When an As vacancy plus F close to the interface between Al2O3 and the cation-terminated (001) face of In0.5Ga0.5As (7.9 Å into In0.5Ga0.5As from interface 1 (cation-terminated top (001) face of In0.5Ga0.5As, in contact with Al2O3)) is calculated with HISS (remark: one site in one model; shallow levels aren't counted), the stable charge state at the VBM of In0.5Ga0.5As is 2 e and the stable charge state for the Fermi level at the In0.5Ga0.5As conduction band minimum is 0.00 e.